baddeleyite-type HfO2, nearest-neighbor Mg_{Hf}–W_{Hf} pair, charge -2, spin 1, about C1 symmetry, nucleus: O with 2 Hf at 2.04 to 2.09 Å and 1 W at 2.06 Å, 2.06 Å from the atom with the most spin / HSE06 / isotropic hyperfine parameter a for ¹⁷O 2.37 MHz / anisotropic part b of the ¹⁷O hyperfine interaction (A∥ = a_iso + 2b) -2.81 MHz / ¹⁷O NQCC -2.85 MHz / EFG asymmetry parameter η 0.40 / N↑ − N↓ in the atom's Voronoi cell 0.082 electrons / PAW-sphere s spin population of the atom -0.001 electrons